Crystal, Space group, System, Method, Remark, Result
InGa2AlSb4, "Cm, no. 8", -, DFT (LDA), -, average volume per atom 29.3 Å³ per atom
KLi2Sb, R-3m, -, r2SCAN0, -, "calculated direct gap Eg,dir 2.049 eV"
Ra2MgF6, "I4/mmm, no. 139", -, DFT-PBEsol, -, average volume per atom 15.5 Å³ per atom
Sc2InAlN4, "R3m, no. 160", -, DFT-PBEsol, -, hole effective mass (harmonic mean over directions) 0.609 m0; isotropic shear modulus μ (Hill approximation) 135.1 GPa; Hill Young's modulus EH 334.4 GPa; stiffness matrix element C11 411.0 GPa; stiffness matrix element C12 127.8 GPa
Si5C3, "R3m, no. 160", uniaxially strained by +1% along [0001], hybrid DFT (HSE06), -, calculated energy band gap 0.00 eV
MgHg2MnTe4, "P-4m2, no. 115", -, hybrid DFT (HSE06), not the ground state, enthalpy of formation -0.58 eV/atom
Hg4TeSe3, Pm, -, r2SCAN+D3(BJ), -, CBM effective mass 0.11 m0
Ca2La2AlGa3Si4, Cm, -, r2SCAN+SOC, doubtful: it includes the strain energy of another functional's geometry, mixing energy relative to CaLaAl2Si2 and CaLaGa2Si2 in the P-3m1 structure 1.065 meV per atom